Simulation summary

| Crystal | System | Method | Remark | Fermi level above the monoclinic HfO2 VBM at which charge states +6 and +5 have equal formation energy [eV] |
|---|---|---|---|---|
| O vacancy with 2 N in place of 2 O beside it near the interface of monoclinic HfO2(001) on amorphous SiO2 | 0.2 Å from interface 1, on the monoclinic HfO2 side | TASK | one site in one model; a metastable level in HSE06; involves a charge at which two N have bonded as N2 or its anion; the defect moves or rebonds away from this site; its depth differs with its charge; the same calculation in HSE06 missed its lab check | 3.66 |